Simulation summary

Task: estimate the HSE06+D3 result for Na4NbS2F3 (R3m).
Answer: calculated minimum vertical gap between the valence and conduction bands 2.25 eV, crystal density 3.64 g/cm3 and ΔE vs. competing phases 24 meV per atom

Task: estimate the PBEsol+U+V (U and V by linear response) result for KCrF$_3$ (I4/mcm) (element: Cr).
Answer: maximum local magnetic moment (PBEsol+U+V) 3.10 μB

Q: What does r2SCAN give for NbW9 (P4/mmm)?
A: The average volume per atom is 16 Å^3/atom.

Q: What does HSE06 give for Be$_2$MnO$_3$ (Imm2)?
A: The calculated band gap is 4.3 eV.

Q: What does r2SCANh give for Sr3ZnSb2O9 (P-3m1)?
A: The magnetic moment is 0.0 μB per atom.

Task: estimate the r2SCAN result for Na2WTcO6 (P21/c).
Answer: formation energy -2.1 eV/atom

Task: estimate the HSE06 result for LuCu$_5$S$_4$ (P2/c).
Answer: average volume per atom 17 Å^3/atom

Task: estimate the LDA result for La$_2$GaGe$_2$ (Amm2).
Answer: magnetic moment 0.0 μB per atom

Q: What does r2SCAN give for Ba$_2$SnWO$_6$ (R3)?
A: The average volume per atom is 17 Å^3/atom.

Q: What does r2SCAN give for Ti$_2$CrC$_3$ (Immm)?
A: The maximum local magnetic moment is 1.68 μB, the μ_0M_s is 0.00 T, the magnitude of the spin polarisation P at the Fermi energy is 0.0 % and the energy of the lowest non-ferromagnetic order relative to the ferromagnetic state is -48.4 meV per magnetic atom.

Q: What does r2SCAN give for Sc2MnAl3 (R-3m) (remark: the magnetic order is undecided)?
A: The magnetic moment is 0.0 μB per atom.

Q: What does r2SCAN+rVV10 give for RbIn$_3$Te$_4$ (P4/mcc)?
A: The bulk modulus B is 24 GPa.

Q: What does r2SCAN+rVV10 give for CsTlF$_3$ (R$\bar{3}$)?
A: The magnetic moment is 0.0 μB per atom.

Task: estimate the r2SCAN result for CdNi(CN)$_4$ (Immm).
Answer: crystal density 2.66 g/cm3, ΔE vs. competing phases 270 meV per atom and E$_{coh}$ per atom 5.29 eV/atom

Q: What does r2SCAN+D4 give for SbBrO$_2$F$_6$ (P2/c)?
A: The crystal density is 3.87 g/cm3 and the ΔE vs. competing phases is 54 meV per atom.

Q: What does HSE06 give for Ba2InNbO6 (Fm-3m)?
A: The calculated minimum vertical gap between the valence and conduction bands is 5.25 eV, the crystal density is 6.76 g/cm3 and the ΔE vs. competing phases is -58 meV per atom.